Simulation summary

1. B1 Zr2 (R3m): DFT-LDA electronic DOS in a window of about ±0.2 eV centered on the Fermi energy 0.813 states/eV per atom
2. (110) Bi1 Ru2 Sc1 surface (Fm-3m), film thickness 9.1 Å: mBEEF (remark: doubtful) electronic DOS in a window of about ±0.2 eV centered on the Fermi energy 0.495 states/eV per atom
3. (10-11) Ge6 Ni6 V1 surface (P6/mmm), film thickness 3.8 Å: r2SCAN meta-GGA surface energy γ 1.31 J/m^2
4. Cu3 Fe2 Ni3 (Cmmm): DFT (PBEsol) (remark: doubtful: the cell and its end members may not have kept one structure) Ni3Cu5–Ni3Fe5 mixing energy (Cmmm endmembers as reference) 57.79 meV per atom
5. (100) Au1 Br4 Cl2 Cs2 Cu1 surface (I4/mmm), film thickness 7.5 Å: HSEsol (remark: doubtful: it includes the strain energy of another functional's geometry) surface energy γ 0.11 J/m^2
6. Co1 Cr1 Mn1 Si1 (F-43m), neutral chromium-on-cobalt antisite defect (CrCo), 32-site supercell, all Δμ = 0 relative to the elemental phases: DFT (PBEsol) (remark: doubtful) energy of formation 0.64 eV
7. O8 Se1 Te3 (C2): DFT (PBEsol) mean Se–neighbor distance (4 nearest neighbors) 1.894 angstrom
8. Fe1 La2 Li1 O6 (R-3), silicon dopant on an iron site (SiFe), 1 out of 4: r2SCAN meta-GGA (remark: not the ground state) cell length a 5.432 angstrom, unit-cell parameter c 13.06 angstrom, mean distance between the dopant and its 6 nearest neighbours 1.788 angstrom, volume change per atom -0.740 %